With r2SCAN+U+rVV10, we obtain for MnV2O5 (Cmcm, #63) a calculated Eg (direct) of 1.02 eV. With r2SCAN+rVV10, we obtain for Ba3ZnO4 (I4/mcm, #140) a ρ_calc of 6.12 g/cm^3, a signed distance to the hull of all other phases (positive above) of 159 meV per atom and an atomisation energy per atom of 4.91 eV atom⁻¹. Calculations on PbAc2I2 (P-3m1, #164) with r2SCAN+rVV10 yield a bulk modulus B of 21 GPa. Calculations on Ba3In2Sb4 (Pnnm, #58) with HSE06 yield a calculated energy gap of 0.47 eV.